First-principles data

We ran PBEsol on orthorhombic Na₃TaNb₂O₉ (space group Cmmm, no. 65) (remark: doubtful) and found that its average electron effective mass is 0.39 m0.

We ran PBEsol on tetragonal YScN₂ (space group I4₁/amd, no. 141) and found that its lowest optical phonon frequency at Γ (imaginary shown as negative) is 47.40 cm^-1.